Simulation summary

HSE06 ΔSCF on r²SCAN geometries gives Zn-site Au in zinc blende ZnS (charge -1, atom: S with 3 Zn at 2.28 Å and 1 Au at 2.48 Å, 2.5 Å from the defect) (remark: such values missed their lab check, which had only other elements) a S 2p XPS chemical shift relative to the defect-free host of -0.77 eV. HSE predicts that a defect pair of In-site Mo and In-site Ga in bixbyite diindium trioxide (charge +2, spin 1/2, on the In site with 6 O at a mean 2.19 Å and the In site with 6 O at a mean 2.19 Å, about C1 symmetry, nucleus: Ga with 5 O at 1.89 to 2.10 Å, part of the defect, 3.51 Å from the atom with the most spin) has a ⁶⁹Ga nuclear quadrupole coupling eQV_zz/h of 6.94 MHz, an asymmetry parameter of the electric-field-gradient (EFG) tensor of 0.51, an integrated spin magnetization in the atom's Voronoi volume of 0.001 electrons and a l = 0 projected spin population in the atom's PAW sphere of 0.001 electrons. PBEsol on HSE06 geometries gives a defect pair of a substitutional Se dopant and a substitutional Au dopant in diamond cubic elemental silicon (No. 227) (charge 0, spin 1/2, about Cs symmetry, nucleus: Si with 3 Si at 2.32 to 2.33 Å and 1 Au at 2.35 Å, 2.35 Å from the atom with the most spin) (remark: not a gapped ground state in this method; sensitive to the k-mesh) an integrated spin magnetization in the atom's Voronoi volume of 0.019 electrons. r²SCAN predicts that a Zn atom (bonded to 4 O; 2.94 Å from the defect) at interstitial H (charge +1; as a hydroxyl; nearest metals Zn at 2.3 Å, Zn at 2.5 Å, Zn at 2.5 Å, In at 2.6 Å and Zn at 2.7 Å) in amorphous indium zinc oxide with an atomic In:Zn ratio of 1:2 (remark: such values missed their lab check; a learned potential made the glass; the sign means little, as η is near 1) has a C_Q(⁶⁷Zn) of 16.1 MHz and an EFG tensor asymmetry of 0.93. r²SCAN ΔSCF on r²SCAN+rVV10 geometries gives a C atom (in C2H6Al; bonded to 3 H and Al) of the adsorbed product of the step AlMe3 → AlMe2* + Me* on pristine wurtzite ZnO(10-10) (areal coverage of 0.75 per square nanometer) (remark: not checked against measurements; the product may have lower forms) a C 1s BE shift from the vapor-phase AlMe3 value for C with bonds to 3 H and Al of -0.80 eV, an initial-state contribution to the C 1s core-level shift relative to C bonded to 3 H and Al in gas-phase AlMe3 of 0.36 eV and a final-state effect on the carbon 1s binding-energy shift relative to carbon bonded to 3 H and Al in gas-phase TMA of -1.16 eV. HSE06-D3(BJ) on r²SCAN+rVV10 geometries gives a bilayer of GaSe-type Ga2SeTe (Se-Ga-Ga-Te from the bottom) in AbbA BccB stacking (sites lettered from the bottom, anions in capitals) (remark: not checked against measurements) a potential step ΔV (upper minus lower vacuum) of 636.0 mV. RPBE on r²SCAN+rVV10 geometries predicts that tetragonal (P4mm) PbZr0.5Ti0.5O3(001) sandwiched between short-circuited Al(001) electrodes (16 cation planes thick, ending in (Zr,Ti)O2 below and PbO above, ordered alloy, fcc Al strained to fit the film, abrupt single-domain model) (remark: not checked against measurements; an electrode reconstructed) has an energy difference between polarization states (up minus down) of -1.20 J/m2. r²SCAN with semicore states gives an O atom (bonded to 3 In and 1 Ga at 1.82 to 2.56 Å) in amorphous In-Ga oxide (In:Ga = 2:1) (defect-free, quenched sample 5) (remark: such values missed their lab check; a learned potential made the glass) a ¹⁷O quadrupole coupling C_Q (eQV_zz/h) of 3.65 MHz. r²SCAN+rVV10 gives BCl3/β-Si3N4(0001) with 6.0 Cl nm⁻² and 6.0 NH nm⁻² (molecular adsorbate, areal density 0.67 nm⁻²) a d_min(Cl_ads···Cl_surf), nonbonded of 3.63 Å and a largest B-Cl bond length change, adsorbed minus free molecule of 0.001 Å. r²SCAN gives an In atom (bonded to 5 O; 2.90 Å from the defect) at interstitial H (charge +1; as a hydroxyl; nearest metals In at 2.4 Å, In at 2.4 Å, In at 2.8 Å, In at 2.9 Å and In at 2.9 Å) in amorphous In-Ga oxide (In:Ga = 3:1) (remark: such values missed their lab check, which had only other elements; a learned potential made the glass) a quadrupole coupling constant C_Q of ¹¹⁵In of -97 MHz and an EFG tensor asymmetry of 0.81. PBE0-D3(BJ) on r²SCAN+rVV10 geometries predicts that the reaction Si-C + CH3OH → Si-OCH3 + H-C of one molecule with one Si-C bond in H-free amorphous silicon oxycarbide with 9 at.% C (Si42C10O64 model) (for one 2.05 Å bond picked to give a low-energy transition state, where C bonded to 4 Si (at 100°, 101° and 113° to the bond) is displaced from Si bonded to 2 O and 2 C) (remark: not checked against measurements; the glass is a bond-switching model) has an insertion energy of the intact molecule from the gas phase to a site beside the bond in the empty glass of -0.51 eV. HSE gives Si-site Mg in 3C-carborundum (3C polytype, charge 0, spin 1, about C3v symmetry, nucleus: C with 3 Si at 1.84 to 1.86 Å and 1 Mg at 2.14 Å, with the most spin, mean of 3 alike) a ¹³C Fermi contact term a of 19.9 MHz, a dipolar ¹³C hyperfine coupling constant T (A∥ = a_iso + 2T) of 20.5 MHz, an integrated spin magnetization in the atom's Voronoi volume of 0.432 electrons, a l = 0 projected spin population in the atom's PAW sphere of 0.013 electrons and a PAW-sphere p spin population of the atom of 0.236 electrons. r²SCAN+rVV10 gives adsorbed N2O on the hydroxylated (001) surface of monoclinic HfO2, with 7.6 bridging OH groups per nm² (molecular adsorbate, areal density 0.95 nm⁻²) (remark: not checked against measurements) an adsorption energy, defined as E(adsorbate/surface) − E(surface) − E(free adsorbate) of -0.41 eV. r²SCAN+rVV10//rev-vdW-DF2 gives cyclo[C(CH3)(NCH3)N(CH3)SiH]* on NiSi(010), mixed Ni/Si termination, indexed with b < a < c (remark: the same calculation in rev-vdW-DF2 missed its lab check; some starts fell apart, so it may be short-lived) a formation energy ΔE_f with respect to gaseous CH4, NH3, SiH4 and H2 of 2.83 eV. optB88-vdW on rev-vdW-DF2 geometries predicts that an ordered monolayer of the phosphonic acid C8H19O3P (R-PO(OH)2 → RPO3* + H2, R = octyl) on adsorbate-free RuAl(110) (3.99 × 10¹⁴ molecules/cm², 1 per cell) (remark: this kind of calculation missed its lab check; r2SCAN+rVV10's magnetism here may be an artefact; such changes were mostly too negative; noisy by about 0.05 eV) has a work function change upon coating of -1.28 eV. ωB97M-V/C-PCM//B3LYP-D4 predicts that the aqueous cleavage of the Si-O bond of Si(OH)2-O in the ring Si(OH)2O(Si(OH)2O) (a cluster model of strained SiO2) by water (helped by H3PO4) (3 extra explicit H2O, [etchant] = 1 M, associative pathway) (remark: this method missed its lab check; the change with temperature is unreliable) has a log₁₀(k_TST/s⁻¹) per bond (160 °C, [etchant] = 1 M) of 4.9. r²SCAN+rVV10//rev-vdW-DF2 gives the reaction Ti(N(CH3)2)2Cl2* → Ti(N(CH3)2)2Cl* + Cl* on Al-terminated γ-TiAl(110) precovered with 3.7 CH3CH(CH2)CH3 per nm² (lateral cell area: 1.37 nm²) (remark: the same calculation in rev-vdW-DF2 missed its lab check on clean surfaces' barriers; the surface itself rearranges; the energy of spin polarization is rev-vdW-DF2's; the layer rearranges into a higher form than its reference, and a lower one may exist; may include a further rebuilding of the surface; getting through the layer probably has a higher barrier; the slab's lower magnetic state isn't used) an activation energy (E_a) relative to the adsorbed reactant state of 1.74 eV and an E_TS − E(gas-phase reactant) of 1.18 eV. HSE gives Si on Ga's site next to a vacancy of Ga in wurtzite GaN (P63mc) (net spin 2 μB at charge 0 and 1 μB at charge -1) (remark: the spin is unsure) a transition level ε(0/-) measured from the VBM of 1.48 eV and a transition level ε(0/-) measured down from the CBM of 1.73 eV. PBEsol on rescaled r²SCAN geometries predicts that a freestanding [100]-oriented nanowire, 1.09 nm in diameter, of diplatinum silicide (Pt2Si) (No. 139) (modeled as a periodic Pt16Si8 cell of 24 atoms) (remark: not checked against measurements) has an energy ΔE above the bulk crystalline phase (T = 0 K) of 0.641 eV per atom and a (E − E_bulk)/A at 0 K (A the nominal surface area) of 1.83 J/m2. RPBE on rescaled r²SCAN geometries predicts that an excess oxygen atom in a-Hf41Si11N48 (one supercell, rate-limiting saddle of the lowest-barrier percolating path, Si at 1.90 Å and Hf at 2.02 and 2.15 Å nearby, without ZPE) (remark: not checked against measurements; the glass itself settled at a saddle, which makes this unsure; a most stable site has a host atom moved to another place, and a lower one may have been missed; for H in metallic glasses such barriers are mostly above the measured ones; a learned potential made the glass) has a diffusion barrier of 2.66 eV. PBEsol on r²SCAN geometries gives Bi migration by the vacancy mechanism in W (Im-3m) (on W's site, paired with a vacancy of W) (remark: not checked against measurements) an activation energy for migration in three dimensions of 2.47 eV, an E_saddle,max (solute hops) − E_min (solute–vacancy pair) of 0.23 eV and a binding energy of the solute–vacancy pair (positive values mean binding) of 1.29 eV. r²SCAN predicts that an O atom (neighbours Zn at 1.98 Å (which has 4 O), Zn at 2.00 Å (4 O), In at 2.08 Å (5 O), In at 2.29 Å (6 O)) in amorphous In-Zn oxide (In:Zn = 1:5) (defect-free, quenched sample 5) (remark: not checked against measurements; a learned potential made the glass) has a ΔE_B(O 1s, initial state) with respect to the pristine-film O average of -0.18 eV. transition-state theory on ωB97M-V//r²SCAN+rVV10 predicts that the etch step (*O)2SiF2 + Cl2(g) → (*O)SiClF2 + *OCl (Cl2 breaking the Si-O back bond) on SiO2(0001) (α-quartz) bearing 9.7 F nm⁻² (A = 1.44 nm² per surface cell) (remark: r2SCAN+rVV10 missed its lab check on barriers; a lower path may exist) has a log10 r (r in s⁻¹ per free site) from the gas phase at 1 Torr, 25 °C of -50.7, a log10 r (r in s⁻¹ per free site) from the gas phase at 1 Torr, 250 °C of -28.1, a log10 r (r in s⁻¹ per free site) from the gas phase at 1 Torr, 600 °C of -15.9, a log10 of the first-order rate constant in s⁻¹ for reaction of the adsorbed reactant at 25 °C of -43.9 and a log10 of the first-order rate constant in s⁻¹ for reaction of the adsorbed reactant at 250 °C of -20.2. r²SCAN predicts that InAs (F-43m) with P on 3.12% of the As sites (5.6×10²⁰ cm⁻³) (periodic array of neutral dopants, at the undoped r2SCAN+rVV10 lattice, site symmetry -43m) (remark: not checked against measurements) has a mean NN distance d_NN of P of 2.571 Å, an off-site displacement of the phosphorus atom of 0.00 Å and an average bond length of the replaced host atom before doping of 2.634 Å. r²SCAN+rVV10 gives EtSH adsorbed on hydroxylated monoclinic ZrO2(001), with 7.5 bridging OH per nm² (coverage 0.93 per nm², intact) a shortest S-Zr bond length between adsorbate and surface of 2.91 Å and a d_min(H···S) for O-H···S hydrogen bonds donated by the surface of 2.54 Å. HSE predicts that Sb-site Li in stibnite diantimony trisulfide (No. 62) (at the 4c position, 6 × S at ⟨d⟩ = 2.84 Å, Δμ = 0 for every species exchanged, relative to its elemental phase) (remark: a lower state may be missing; not checked against measurements) has a midgap formation energy of -1.56 eV, a favoured charge state with the Fermi energy at the middle of the band gap of -2 e, a defect formation energy at the valence band maximum (q = 0) of -0.84 eV and a defect formation energy at the valence band maximum (q = -2) of 0.28 eV. rev-vdW-DF2 predicts that atomic I adsorbed on Ru(0001) precovered with 0.6 cymene per nm² (1.59 nm² cell, cymene: p-cymene) (remark: this method missed its lab check on clean surfaces) has an energy of adsorption (negative = exothermic) of -3.59 eV. r²SCAN+rVV10 gives one NO molecule in p-OSG (SiCOH) with 2 CH3 per 3 Si (cell composition Si27C18O45H54) (site of lowest insertion energy in one supercell, nearest atom of the unperturbed glass 2.43 Å from its center, tightest contact O–H 2.72 Å, thermal motion neglected) (remark: the glass is a bond-switching model; the search can miss sites where the gas takes an electron or reacts) a total Bader charge of the molecule of -0.01 e, a spin moment on the molecule normalized to the free-molecule value of 0.97, a molecular bond length of 1.164 Å, a Δr_max of the host atoms of 0.34 Å and a glass strain energy of 0.02 eV. PBE0-D4//rev-vdW-DF2 gives the sublimation 1/2 Ga2(CH2SiMe3)4(OiPr)2(s) → GaC11H29OSi2(g) (CH2SiMe3 has SMILES C[Si](C)(C)[CH2-]) (molecular solid in P-1, primitive cell of 2 formula units, assumed to pack like the corresponding indium compound) (remark: the same calculation in rev-vdW-DF2 missed its lab check on differences between like compounds) an electronic energy change on sublimation (no vibrational terms) of 160.3 kJ/mol and a ΔH_sub(298 K) estimated as ΔE_static − 2RT of 155.4 kJ/mol. r²SCAN molecular dynamics gives the recoil ejection of MoBr2 from the surface of initially bare Mo(110), then modified (added Br: 7.2 per nm²) (kick along the outward normal to the group MoBr2 as a whole with ligands that it shared with its neighbours, which has 10 Mo-Mo and 4 Br-Mo bonds to the surface and whose Mo lies 2.08 Å below the highest atom, 0.84 nm² cell at 0 K, one trajectory after a recoil of 9.642 eV) a magnetization integrated over the atomic spheres of the MoBr2 at 21.74 fs of 0.00 Bohr magnetons, a magnetization integrated over the atomic spheres of the MoBr2 at 43.38 fs of 0.00 Bohr magnetons, a magnetization integrated over the atomic spheres of the MoBr2 at 67.98 fs of 2.44 Bohr magnetons, a magnetization integrated over the atomic spheres of the MoBr2 at 95.99 fs of 2.90 Bohr magnetons, a magnetization integrated over the atomic spheres of the MoBr2 at 130.53 fs of 3.13 Bohr magnetons and a magnetization integrated over the atomic spheres of the MoBr2 at 178.53 fs of 3.32 Bohr magnetons. PBEsol on r²SCAN geometries predicts that an extra K atom in amorphous W64B20N16 (relaxed from the largest voids, mean over sites) (remark: not checked against measurements; a learned potential made the glass) has a solution energy relative to bulk K of 4.29 eV. transition-state theory on PBEsol gives a single Co adatom on one pseudomorphic layer of Rh grown on Cu(111) (remark: not checked against measurements; the added element's arrangement is assumed; only a scale, as the barrier is under 3 kT) a hopping rate per path in the easiest direction at 400 °C of 1.9e+11 s⁻¹.